{"formula": "Sr2IrPt3Ga4", "sg": "P-4m2", "xc": "DFT (PBEsol)", "remark": "doubtful: it relaxed to a cell whose proportions differ from the given one's by over 8%", "density of states within about 0.4 eV of the Fermi level [states/eV per atom]": 0.424}
{"formula": "AgGa6Sn", "sg": "P4/mmm", "case": "Cu_Ag, substituted fraction x = 1/4", "xc": "DFT (PBEsol)", "density of states within about 0.4 eV of the Fermi level [states/eV per atom]": 0.372}